{"compound": "adsorbed CH3CH(CH3)OH on Mo(110) with preadsorbed CH2CHCHCH2 at 1.8 per nm²", "system": "periodic surface cell of 1.12 square nanometres", "method": "rev-vdW-DF2", "remark": "the layer has a lower arrangement that the search missed", "shortest bond from adsorbate O to surface Mo [Å]": 2.37, "C-C bond length within the adsorbate [Å]": 1.51, "C-O bond length within the adsorbate [Å]": 1.49}